DFT results

## orthorhombic SnAs2 [Pbam]
hybrid DFT (HSE06) results
calculated minimum direct energy gap: 0.94 eV
ρ: 5.20 g/cm³
energy relative to competing phases: 2 meV/atom

## triclinic Rb2Sn4TeCl8 [P-1]
HSEsol results
calculated minimum direct energy gap: 2.77 eV
ρ: 3.39 g/cm³